According to LDA, Na<sub>2</sub>O<sub>3</sub>Zr (Cmmm) has a lowest q = 0 optical phonon frequency ν<sub>opt</sub> (minus sign if imaginary) of 126.6 1/cm.
At the AM05 level, B8 MgTe (ε<sub>biax</sub> = +0.5% in the (0001) plane) shows a lowest q = 0 optical phonon frequency ν<sub>opt</sub> (minus sign if imaginary) of 93.11 1/cm, an average high-frequency dielectric constant of 9.039, a zero-frequency electronic refractive index (directional average) of 3.006 and a birefringence (n<sub>e</sub> − n<sub>o</sub>) of 0.022.
According to PBEsol, Ge<sub>2</sub>Si<sub>3</sub>Sn (I-4m2) (uniaxial strain ∥ [001]: -2.4%) has a lowest q = 0 optical phonon frequency ν<sub>opt</sub> (minus sign if imaginary) of 59.09 1/cm, a direction-averaged lattice contribution to the thermal conductivity at 300 K of 22.51 W m-1 K-1, a lattice thermal conductivity perpendicular to the c axis at 300 K of 26.67 W m-1 K-1 and an average κ<sub>L</sub> at 300 K (isotopically pure) of 24.57 W m-1 K-1.
At the HSE06 level, NbPt<sub>2</sub> (Immm) (uniaxial strain ∥ [010]: +3%) shows a lowest q = 0 optical phonon frequency ν<sub>opt</sub> (minus sign if imaginary) of 100.2 1/cm.
According to r2SCAN+rVV10, BiGe<sub>2</sub>SbTe<sub>5</sub> (R3m) has a lowest q = 0 optical phonon frequency ν<sub>opt</sub> (minus sign if imaginary) of 25.89 1/cm.
At the PBEsol level, TiOs2Sn (Fm-3m) (on the lattice of TiOs2Ge) shows a lowest q = 0 optical phonon frequency ν<sub>opt</sub> (minus sign if imaginary) of 210.4 1/cm.
At the r2SCAN level, Heusler ScPd2In (Fm-3m) shows a lowest q = 0 optical phonon frequency ν<sub>opt</sub> (minus sign if imaginary) of 93.17 1/cm.
According to HSE06, CuNbNi<sub>6</sub> (Cmmm) (under 8 GPa) has a lowest q = 0 optical phonon frequency ν<sub>opt</sub> (minus sign if imaginary) of 66.51 1/cm.
According to LDA, InGaPAs (R3m) has a lowest q = 0 optical phonon frequency ν<sub>opt</sub> (minus sign if imaginary) of 41.33 1/cm.
At the PET-OMAD-S (machine-learned potential) level, MgPb<sub>3</sub>S<sub>5</sub>Sn (R3m) (uniaxial strain ∥ [0001]: -2.4%) shows a lowest q = 0 optical phonon frequency ν<sub>opt</sub> (minus sign if imaginary) of 35.37 1/cm.
According to r2SCAN, Ag<sub>2</sub>Au<sub>2</sub>SbSn (P4mm) has a lowest q = 0 optical phonon frequency ν<sub>opt</sub> (minus sign if imaginary) of 35.59 1/cm.
At the PET-OMat-S (machine-learned potential) level, InMg<sub>2</sub>NbRh<sub>4</sub> (P4/mmm) shows a lowest q = 0 optical phonon frequency ν<sub>opt</sub> (minus sign if imaginary) of 108.9 1/cm.